DFT results

With ωB97M-V//r2SCAN+rVV10, we obtain for SiHMe3 adsorbed on Si(100)-(2×1), with one F on each dimer atom (coverage 0.85 per nm², reacted: split into SiC3H9F (with F from the surface, unbound) and H (on Si), 1 Si-H bond opened) (remark: not checked against measurements; other products may be lower) an energy change on reactive adsorption of the gas-phase molecule (negative if exothermic) of -1.17 eV.

With r2SCAN+rVV10, we obtain for atomic N adsorbed on α-cristobalite SiO2(101) with 2.4 OSiMe3 and 2.4 OH per nm² (coverage 0.61 per nm², reacted: CH3N (with CH3 from the surface, on Si)) (remark: not checked against measurements; one of several forms of this termination; other products may be lower) an energy change on reactive adsorption of the gas-phase molecule (negative if exothermic) of -3.65 eV.